First-principles data

Bi2Al4O9 (Pbam), +2% biaxial strain in the (001) plane / DFT-PBEsol / hole effective mass mh* harmonically averaged over directions 2.019 m0 / energy relative to the unstrained structure 6.222 meV/atom / average in-plane normal stress (+ tensile, − compressive) 4.435 GPa
Pd₂EuAs₂ (P4/mmm, No. 123) / PET-OMat-S (machine-learned potential) (remark: without LO-TO splitting) / ω_max(Γ) 208 cm^-1